First-principles data

crystal, space group, case, method, work function φ [eV]
GaAu (001), "Pnma, no. 62", 9.4 Å thin film, r2SCAN, 4.29
PdMg, -, "(110) slab, thickness of about 9 Å, with substitution of the outermost Mg by Ca", PBE, 2.86